the sublimation In2(CH2SiMe3)4(dmae)2(s) → In2(CH2SiMe3)4(dmae)2(g) (CH2SiMe3 has SMILES C[Si](C)(C)[CH2-]) (molecular crystal, space group C2/c, 2 formula units per primitive cell) was studied in PBE0-D4//rev-vdW-DF2 (remark: the same calculation in rev-vdW-DF2 missed its lab check on differences between like compounds), where its static-lattice sublimation energy equals 144.3 kJ/mol, its enthalpy of sublimation at 298 K, estimated as the static sublimation energy minus 2RT equals 139.4 kJ/mol and its dispersion component (D4) of the static energy of sublimation equals 165.6 kJ/mol. An In atom (bonded to 5 O; to 4 O without the defect; 3.33 Å from the defect) at an O vacancy (charge +2; the missing O was bonded to 4 In; nearest metals In at 2.0 Å, In at 2.3 Å, In at 2.5 Å, In at 2.6 Å and In at 3.1 Å) in amorphous phase of In-Ga-Zn-O with 4:1:1 cation stoichiometry was studied in DFT-r2SCAN (remark: not checked against measurements; a learned potential made the glass; includes a lasting rearrangement of the glass; without the cell's charged background, about 0.2 eV higher per unit of positive charge; with the core hole its sign may differ), where its initial-state contribution to the In 1s binding energy shift from the average over In atoms in the defect-free film equals -0.23 eV and its In 1s binding energy shift without final-state effects, relative to the same atom in the absence of the defect equals 0.04 eV.